Computed values

We ran hybrid DFT (HSE06) on BaPtS2 [Cmcm] and found that its calculated minimum vertical gap between the valence and conduction bands is 0.90 eV and its bandgap calculated with spin–orbit coupling (SOC) is 0.92 eV.
We ran evGW0 on wurtzite OZn [P6₃mc, no. 186] and found that its calculated bandgap energy is 3.25 eV. Experimentally, OZn (P63mc) has a band gap of 3.3 eV (298 K).
When BaAuTeF [P4/nmm] is calculated with r2SCAN+rVV10, the formation energy from the elements is -2.09 eV atom⁻¹.
When CHf₂Se [P6₃/mmc, no. 194] is calculated with DFT (r2SCAN), the net magnetization is 0.00 μ_B/atom.
We ran DFT (r2SCAN) on double perovskite Ba₂CdO₆W and found that its net magnetization is 0.00 μ_B/atom.
When BCMg [P-6m2, no. 187] is calculated with DFT (r2SCAN), the net magnetization is 0.00 μ_B/atom.
We ran DFT (r2SCAN) on AgAu₂ intermetallic [I4/mmm, no. 139] and found that its formation energy from the elements is -0.05 eV atom⁻¹.
We ran DFT (r2SCAN) on Bi₂BrLaO₄ [P4/mmm, no. 123] and found that its electronic part of the relative permittivity (εel) is 5.47, its min. optical phonon freq. (Γ point) is 53 cm^-1, its max. Gamma-point phonon frequency (incl. LO/TO splitting) is 518 cm^-1 and its mean polar phonon frequency is 74 cm^-1.
We ran rev-vdW-DF2 on O₃PbTe [P2₁/c, no. 14] and found that its exfoliation energy per unit area is 22.6 meV Å⁻².
We ran PET-MAD on LaMg2Ag2 [I4/mmm] and found that its isochoric thermal pressure coefficient γV (ML potential, 300 K) is 2.92 MPa/K.
We ran r2SCAN+rVV10 on cesium beryllium phosphide (Cs₄BeP₂) [R-3m, no. 166] and found that its mean atomic volume is 39.6 Å^3/atom.
When copper phosphide (Cu₂P) [Fm-3m, no. 225] is calculated with DFT (PBEsol), the average linear CTE at 300 K from full quasi-harmonic PBEsol calculations is 16.4 ppm/K and the PBEsol thermal expansion mode cancellation ratio −α_neg/α_pos at 300 K is 0.0 %.
When Li₂SO₄·H₂O [P1, no. 1] is calculated with DFT (PBEsol), the highest longitudinal piezoelectric stress constant is 0.62 C m⁻², the maximum longitudinal piezoelectric coefficient d33 is 12.5 pC/N, the g33,max is 233.1 mV m/N, the max. piezoelectric shear coefficient d_shear is 25.6 pC/N, the hydrostatic piezoelectric charge coefficient is 6.3 pC/N and the max. k_t² is 11.7 %.
When tantalum aluminum carbide (Ta₃Al₅C₂) [P-3m1, no. 164] is calculated with DFT (r2SCAN), the mean atomic volume is 14.8 Å^3/atom.
We ran DFT (r2SCAN) on AgAl₂ intermetallic [I4/mcm, no. 140] and found that its net magnetization is 0.00 μ_B/atom.
We ran DFT (PBE) on Na₃Li₂Bi₄ intermetallic [I4/mmm, no. 139] and found that its net magnetization is 0.00 μ_B/atom.